Simulation summary

formula & space group & system & functional & DOS within ~0.2 eV of E_F [states/eV per atom] \\
\hline
PtV2S6 & C2/m & two-dimensional crystal, number of layers: 2 & DFT (r2SCAN) & 0.178 \\